Q: What does DFT-HSE06 give for CaCu2Si2N (I4/mmm)?
A: The lowest optical phonon frequency at Γ (imaginary shown as negative) is 120.0 1/cm.

Task: estimate the PET-OMAD-S (machine-learned potential) result for rhombohedral AgAl4 (R-3m, no. 166) (uniaxial strain ε = -1% along [11-20]).
Answer: lowest optical phonon frequency at Γ (imaginary shown as negative) 72.17 1/cm

Task: estimate the rev-vdW-DF2 result for CrB-type TaB (sheared by +4.5% between the [100] and [010] axes).
Answer: lowest optical phonon frequency at Γ (imaginary shown as negative) 161.4 1/cm

Task: estimate the DFT-r2SCAN result for tetragonal CaMgAsH (P4/nmm, no. 129).
Answer: lowest optical phonon frequency at Γ (imaginary shown as negative) 80.86 1/cm

Q: What does MACE-MPA-0 (machine-learned potential) give for tetragonal GdScCu2O2Te2 (P4mm, no. 99)?
A: The lowest optical phonon frequency at Γ (imaginary shown as negative) is 36.58 1/cm.

Task: estimate the PBE0 result for hexagonal ScTeH (P-6m2, no. 187).
Answer: lowest optical phonon frequency at Γ (imaginary shown as negative) 212.4 1/cm

Task: estimate the DFT-PBEsol result for orthorhombic TiIrRuCu (Pmmm, no. 47).
Answer: lowest optical phonon frequency at Γ (imaginary shown as negative) 134.4 1/cm, electron-phonon coupling constant λ 0.413 and average distance an electron travels between collisions at 300 K 4.517 nm

Task: estimate the DFT-PBEsol result for α-SnS (Pnma) (-2% biaxial strain in the (100) plane) (remark: doubtful: it relaxed to a cell whose proportions differ from the given one's by over 8%).
Answer: lowest optical phonon frequency at Γ (imaginary shown as negative) 33.37 1/cm

Q: What does DFT-PBEsol give for VInAsF6 (P3)?
A: The lowest optical phonon frequency at Γ (imaginary shown as negative) is 77.74 1/cm.

Task: estimate the DFT-HSE06 result for LaPtBi2 (P4/nmm).
Answer: lowest optical phonon frequency at Γ (imaginary shown as negative) -44.18 1/cm

Q: What does PET-OMat-S+D3(BJ) (machine-learned potential) give for trigonal ordered In0.5Ga0.5Se (P3m1, no. 156) (sheared by +1.5% between the [11-20] and [0001] axes)?
A: The lowest optical phonon frequency at Γ (imaginary shown as negative) is 18.91 1/cm.

Task: estimate the DFT-r2SCAN result for roquesite (CuInS2) (under 1.5 GPa).
Answer: lowest optical phonon frequency at Γ (imaginary shown as negative) 70.79 1/cm

Task: estimate the PET-OMat-S (machine-learned potential) result for orthorhombic ZnGa2PbN4 (Pmm2, no. 25).
Answer: lowest optical phonon frequency at Γ (imaginary shown as negative) 89.62 1/cm, lattice thermal conductivity at 300 K, averaged over x, y and z 29.94 W/mK and average lattice thermal conductivity of the isotopically pure crystal at 300 K 32.41 W/mK

Task: estimate the DFT-r2SCAN result for trigonal CrCoSe2 (P-31m, no. 162) (remark: doubtful).
Answer: lowest optical phonon frequency at Γ (imaginary shown as negative) 94.24 1/cm

Task: estimate the PET-MAD-S 1.6 (machine-learned potential) result for orthorhombic Nb2TiC3 (Immm, no. 71).
Answer: lowest optical phonon frequency at Γ (imaginary shown as negative) 150.0 1/cm

Q: What does DFT-HSE06 give for orthorhombic Bi2O2S (Pnnm, no. 58) ([001] axis strained by +1%, remaining dimensions unchanged)?
A: The lowest optical phonon frequency at Γ (imaginary shown as negative) is -33.37 1/cm.